DFT results

With PBE0-D3(BJ)//ωB97X-D3(BJ), we obtain for the product complex of the gas-phase protolysis Ru(dmpd)2 + CH3OH → Ru(CH3O)(dmpd) + Hdmpd (singlet; Hdmpd: 2,4-dimethyl-1,3-pentadiene, dmpd: 2,4-dimethylpentadienyl) (remark: not checked against measurements) an enthalpy at 298 K relative to the separated reactants of 48.4 kJ/mol.
With r²SCAN ΔSCF on HSE06 geometries, we obtain for an O atom (bonded to 2 Si at 1.65 to 1.66 Å with an angle of 139°; 2.6 Å from the defect's centre; 2.9 Å into the amorphous SiO2 from the Si0.5Ge0.5/SiO2 interface at the channel's upper face) at an O vacancy (charge 0; 2.3 Å into the amorphous SiO2 from the Si0.5Ge0.5/SiO2 interface at the channel's upper face) in a stack of HfO$_2$/SiO$_2$ on s-Si$_{0.5}$Ge$_{0.5}$(001) (pseudomorphic to Si) (remark: atoms' shifts narrowly missed their lab check; one small model of the interface; the alloy is an ordered stand-in) a core-level O 1s binding-energy shift (relative to the same atom without the defect) of -0.39 eV.
Calculations on Pca2₁ ZrO$_2$ with Ge on 6.25% and Ce on 6.25% of the cation sites (zero pressure, one Zr$_{28}$Ge$_2$Ce$_2$O$_{64}$ SQS) with LDA (remark: not checked against measurements; uncertain, as one strain is very soft) yield a Hill bulk modulus of 207 GPa and a Hill shear modulus of 84 GPa.
With DD-r²SCAN, we obtain for the W–Sr complex (W$_\text{Hf}$–Sr$_\text{Hf}$) in baddeleyite-type HfO$_2$ (lowest-energy configuration for each charge state) (remark: not checked against measurements) a transition level above valence band (-1/-2) of 4.37 eV, a pressure coefficient of the transition level's height above the valence band (-1/-2) of 34 meV/GPa and a pressure coefficient of the transition level's depth below the conduction band (-1/-2) of -26 meV/GPa.
With HISS, we obtain for an O vacancy with added H near the interface of SiO2 on Si0.75Ge0.25(001) strained to Si (0.3 Å into the Si0.75Ge0.25 from interface 1) (remark: one site in one model; shallow levels aren't counted) a stable charge with the Fermi level at the VBM of Si0.75Ge0.25 of 1 e and a stable charge with the Fermi level at the CBM of Si0.75Ge0.25 of -1 e.
Calculations on V_Si close to the interface between nitrided SiO$_2$ and the polar faces of 4H-SiC (1.3 Å into the 4H-SiC from interface 2, the C face, (000-1), of 4H-SiC against nitrided SiO2, at a site bonded to 2 C + 2 N, Fermi level at the VBM of 4H-SiC, against Si) with r2SCAN (remark: one site in one model; not checked against measurements) yield a formation energy (charge -3) of 11.84 eV and a formation energy (charge -4) of 15.40 eV.
Calculations on N on O's site next to a vacancy of Zn in InGaZnO4 (space group P2/m) (with its cations ordered, on the O site with 3 In + 1 Zn neighbours at a mean 2.12 Å, and after taking an electron on the O site with 2 Ga + 2 Zn neighbours at a mean 1.99 Å, net spin 0 μB at charge +3 and 1 μB at charge +2) with r2SCAN (remark: it has rearranged away from the named sites; the same atoms are lower as another defect; such values missed their lab check) yield a relaxation energy (charge +3, from the geometry of charge +2) of 1.17 eV, a Huang Rhys factor (charge +3, from the geometry of charge +2) of 33, an effective phonon energy (charge +3, along the +3/+2 configuration coordinate) of 31 meV and an effective phonon energy (charge +2, along the +3/+2 configuration coordinate) of 35 meV.
Calculations on In–O bond cleavage by HCl in the indium silicate cluster model In(OH)$_2$(H$_2$O)-OSi(OH)$_3$ in aqueous solution (3 more waters included explicitly, 1 mol dm⁻³ etchant with its components already associated, metal first takes up the new ligand) with ωB97M-V/SMD//B3LYP-D4 (remark: this method missed its lab check; includes the metal's uptake of water; the metal may hold too few waters; forms with a further bridge, which can be much lower, were left out) yield a Gibbs energy of the product complex relative to the separated reactants (25 °C) of -78.8 kJ/mol.